| crystal | symmetry | system | functional | remark | highest zone-center phonon frequency [cm⁻¹] |
|---|---|---|---|---|---|
| Li2LaGaO4 | I-42m | with the lattice vectors of Li2LaAlO4 | DFT-r2SCAN | doubtful: two programs disagree under PBEsol; without LO-TO splitting | 644 |
| Pb5Se3Te2 | Immm | under an applied pressure of 1 GPa | DFT (LDA) | without LO-TO splitting | 144 |